DFT results

| formula | symmetry | case | method | DOS near EF (about ±0.2 eV) [states/eV per atom] | isotropically averaged Drude plasma energy [eV] | in-plane Drude plasma frequency [eV] | intraband plasma frequency ωp (E ∥ c) [eV] | (ρλ)_avg over directions [10⁻¹⁶ Ω m²] | ρ0λ within the basal plane [10⁻¹⁶ Ω m²] |
|---|---|---|---|---|---|---|---|---|---|
| CuSnZr₂ | P4/mmm | constrained to the Ti₂CuSn lattice | DFT (PBEsol) | 0.845 | 5.215 | 5.712 | 4.041 | 8.767 | 7.844 |